## Ag2SbAsSe4 [Imma]
DFT-r2SCAN results
cell volume per atom: 22.6 Å³/atom

## Pu5S6 [C2/m]
DFT-r2SCAN results
cell volume per atom: 24.9 Å³/atom